First-principles data

With PET-OMat-S (machine-learned potential), we obtain for MgIn2S3 (P-3m1, trigonal) a bulk modulus B_0 of 59 GPa.
Calculations on Ca2LaPt2PdGe3 (Amm2) with r²SCAN yield a bulk modulus B_0 of 92 GPa.
Calculations on Mo4W5 (P-3m1, trigonal) with PET-OMAD-S (machine-learned potential) yield a bulk modulus B_0 of 281 GPa.
With HSE, we obtain for Pd5Sn2 (P4/mmm) a bulk modulus B_0 of 148 GPa.